When gaseous Mo(EtCp)⁻ (septet, anion of: (ethylcyclopentadienyl)molybdenum) is calculated with r2SCAN-D4//ωB97X-D3(BJ) (remark: the singlet is spin-contaminated, so the true gap may differ much), the electronic energy of the singlet relative to the septet is 0.88 eV. When gaseous CoF4⁺ (septet, cation of: cobalt tetrafluoride) is calculated with r2SCAN-D4//ωB97X-D3(BJ) (remark: a ground state's spin is unsure), the electronic energy of the singlet relative to the septet is -0.43 eV.